Tl6SeS2 in P31m was studied in hybrid DFT (HSE06), where its calculated Eg^dir equals 1.58 eV, its calculated Eg (with SOC) equals 1.24 eV and its calculated min. direct gap (incl. SOC) equals 1.39 eV.

Within hybrid DFT (HSE06), C9H13N5O6 in P-1 is found to have a calculated Eg^dir of 3.20 eV and a calculated Eg (with SOC) of 3.04 eV.

Within r²SCAN+rVV10, KLaCdBr6 in P-31c is found to have a calculated Eg^dir of 4.07 eV.

Within hybrid DFT (HSE06), Ba2BeNpS5 in No. 36 is found to have a calculated Eg^dir of 2.62 eV.